## tetragonal Hf<sub>2</sub>ZrSnO<sub>8</sub> in P-4m2
SevenNet-l3i5 (machine-learned potential) results
mean atomic volume: 11.6 Å³/atom

## orthorhombic HfMoO<sub>4</sub> in Cmmm
LAK results
remark: doubtful: it includes the strain energy of another functional's geometry
formation energy per atom: -3.01 eV/atom

## rhombohedral ordered W<sub>0.5</sub>Mo<sub>0.5</sub>S<sub>2</sub> in R3m, -0.75% uniaxial deformation along [1-100]
GFN1-xTB (tight binding) results
remark: doubtful: it relaxed to a cell whose proportions differ from the given one's by over 8%
mean atomic volume: 17.1 Å³/atom

## cubic RbBr (rubidium bromide) in Pm-3m, (001) biaxial strain, ε = -1%
PBEsol+D3(BJ) results
⟨ε<sub>∞</sub>⟩: 3.146
orientationally averaged refractive index in the long-wavelength limit: 1.774
birefringence Δn (n<sub>e</sub> − n<sub>o</sub>): 0.003
observed: unstrained RbBr (Fm-3m): electronic permittivity 2.34 (298 K); unstrained RbBr (NaCl structure, Fm-3m): refractive index 1.5528 (at 589 nm, 298 K)

## monoclinic Mn<sub>3</sub>Fe<sub>4</sub>Ni in C2/m
SevenNet-0 (machine-learned potential) results
remark: doubtful: it relaxed to a cell whose proportions differ from the given one's by over 8%
B<sub>0</sub>: 115 GPa

## tetragonal Zn<sub>3</sub>SiO<sub>5</sub> in P4/nmm, (001) biaxial strain, ε = -0.5%
GGA-PBE results
remark: doubtful
hole conductivity effective mass (directional harmonic mean): 1.474 mₑ

## alpha-GeTe in R3m, -1.6% biaxial strain in the (0001) plane
GGA-PBE results
remark: without LO-TO splitting
highest phonon wavenumber at q = 0 (without LO–TO splitting): 146 1/cm
observed: unstrained GeTe (rhombohedral, R3m): highest zone-centre phonon 123 cm⁻¹ (A1 mode, Raman)

## orthorhombic HfNb<sub>3</sub>O<sub>8</sub> in Immm, at p = 12 GPa
GGA-PBE results
electronic DOS in a window of about ±0.4 eV centered on the Fermi energy: 0.519 states/eV per atom

## tetragonal RuIn<sub>3</sub> in P4<sub>2</sub>/mnm
HSE06@PBE results
calculated band gap: 0.63 eV

## SnSe2 in Ibam
GW (G₀W₀@PBEsol) results
calculated band gap: 2.34 eV
observed: SnSe2 (P-3m1): band gap 1.02 eV

## MgZnTe2 in R3m
GGA-PBEsol results
mean atomic volume: 30.6 Å³/atom

## monoclinic ordered Ge<sub>0.5</sub>Si<sub>2.5</sub>N<sub>4</sub> in Pm, under uniaxial strain of +3% in the [010] direction, other dimensions fixed
GFN1-xTB (tight binding) results
average electron effective mass: 0.88 mₑ

## tetragonal RhPtPb<sub>4</sub> in I422
GGA-PBE results
lattice parameter along the a axis: 6.945 Å
c-axis lattice parameter: 5.898 Å
mass per unit volume: 13.16 g cm⁻³
mean NN distance: 2.976 Å
d<sub>min</sub>(Pb–first shell): 2.989 Å
d<sub>max</sub> from Pb to its first coordination shell: 3.717 Å

## ZrPtS4 in P-1
rev-vdW-DF2 results
remark: doubtful: it includes the strain energy of another functional's geometry
energy per atom referenced to the P2/m atomic arrangement: -37.17 meV per atom

## tetragonal Cu<sub>3</sub>Ni in I4/mmm, +2% uniaxial deformation along [100]
DFT-LDA results
mean atomic volume: 10.8 Å³/atom

## monoclinic ordered Sn<sub>0.25</sub>Ge<sub>0.75</sub>Te in Pm
rev-vdW-DF2 results
remark: doubtful: the gap is so narrow that the bands may be crossed or inverted
calculated direct band gap: 0.419 eV

## orthorhombic Nb<sub>2</sub>CuAl in Pmmm, (001)-plane biaxial strain: +2%, cell clamped out of plane
r2SCAN meta-GGA results
electronic DOS in a window of about ±0.2 eV centered on the Fermi energy: 0.606 states/eV per atom
average Fermi velocity: 3.925 10⁵ m/s
strain-induced change in total energy: 13.49 meV per atom
average in-plane normal stress (+ tensile, − compressive): 6.773 GPa

## orthorhombic ordered W<sub>0.5</sub>Mo<sub>0.5</sub>C in Pmm2, -1.6% uniaxial deformation along [010]
GGA-PBEsol results
mean atomic volume: 10.1 Å³/atom

## trigonal ordered PbS<sub>0.5</sub>Se<sub>0.5</sub> in P3m1
DFT-LDA results
average electron effective mass: 0.23 mₑ

## hexagonal mercuric oxide
MACE-MPA-0+D3(BJ) (machine-learned potential) results
total energy with respect to the Pnma structure: -1.47 meV per atom

## tetragonal Co<sub>2</sub>Ir in I4/mmm
PW91 results
electronic DOS in a window of about ±0.4 eV centered on the Fermi energy: 1.442 states/eV per atom
largest atomic spin magnetic moment: 1.483 Bohr magnetons

## tetragonal ordered Zr<sub>0.25</sub>Ti<sub>0.75</sub>O<sub>2</sub> in P-4m2
GGA-PBE results
calculated band gap: 2.06 eV

## monoclinic Pd<sub>2</sub>NiPtGe<sub>4</sub> in Pm
optB88-vdW results
electronic DOS in a window of about ±0.2 eV centered on the Fermi energy: 0.343 states/eV per atom

## InGaAl2O6 in R3, no. 146, biaxially strained by -2.4% in the (10-10) plane
GGA-PBEsol results
mean atomic volume: 9.5 Å³/atom

## orthorhombic ordered Sn<sub>0.5</sub>Si<sub>0.5</sub>O<sub>2</sub> in Cmmm, (001) biaxial strain, ε = +1%
GGA-PBEsol results
remark: without LO-TO splitting
highest phonon wavenumber at q = 0 (without LO–TO splitting): 807 1/cm

## cubic perovskite SrNbO3 in Pm-3m, +1.2% biaxial strain in the (001) plane
SCAN results
remark: doubtful: it includes the strain energy of another functional's geometry
strain-induced change in total energy: 9.413 meV per atom

## rhombohedral Pd<sub>3</sub>GaBiS<sub>2</sub> in R-3m, (10-10)-plane biaxial strain: +3%, cell clamped out of plane
GGA-PBE results
electronic DOS in a window of about ±0.2 eV centered on the Fermi energy: 0.443 states/eV per atom
strain-induced change in total energy: 11.82 meV per atom
average in-plane normal stress (+ tensile, − compressive): 3.210 GPa

## rock-salt silver chloride in Fm-3m
GGA-PBEsol results
average electron effective mass: 0.25 mₑ
observed: electron mass 0.43 m_e

## monoclinic ordered W<sub>0.25</sub>Mo<sub>0.75</sub>Se<sub>3</sub> in Pm
r²SCAN+rVV10 results
remark: doubtful: it includes the strain energy of another functional's geometry
formation energy per atom: -0.11 eV/atom

## Pb2RuSnO6 in P4/mmm
DFT-LDA results
electronic DOS in a window of about ±0.2 eV centered on the Fermi energy: 0.417 states/eV per atom
spin polarization near the Fermi level: 10.85 %
largest atomic spin magnetic moment: 0.697 Bohr magnetons

## PdNiGe2 in P21/m
PET-OMat-S (machine-learned potential) results
remark: without LO-TO splitting
highest phonon wavenumber at q = 0 (without LO–TO splitting): 246 1/cm

## tetragonal Nb<sub>2</sub>SiC in P4/mmm, (001) biaxial strain, ε = -1%
MACE-MPA-0 (machine-learned potential) results
mean atomic volume: 13.7 Å³/atom